formula & symmetry & functional & computed direct band gap [eV] \\
\hline
NbTlO4 & P2/c, No. 13 & HSE & 3.68 \\
PbRbBr3 & Pnma, No. 62 & HSE & 2.86 \\